{"formula": "atomic H adsorbed on Ir(111), with a quarter layer of O in fcc hollows (2×2)", "case": "at an adsorbate coverage of 0.98 per square nanometre", "xc": "r2SCAN+rVV10", "shortest bond from adsorbate H to surface Ir [Å]": 1.58}